First-principles data

r2SCAN+rVV10 run on amorphous Si3N4 with 4.3 × 10¹⁴ F/cm² and 4.3 × 10¹⁴ NH/cm², reaction F* + HfCp(NMe2)3 → NMe2* + Hf(C5H5)F(NMe2)2 (HfCp(NMe2)3 = (cyclopentadienyl)tris(dimethylamido)hafnium), slab cell with a surface area of 1.16 nm² (remark: its edge-sharing tetrahedra may be unusually reactive; one patch of a glass that a learned potential made; the product isn't quite the equation's; the slab has a lower form) finished: d(N–Si) of the new bond in the product = 1.70 Å
r2SCAN+rVV10 run on α-cristobalite SiO2(101) with a surface OCH3 density of 4.9 nm⁻², reaction OMe* + aniline → NHPh* + MeOH, slab cell with a surface area of 1.63 nm² finished: d(N–Si) of the new bond in the product = 1.71 Å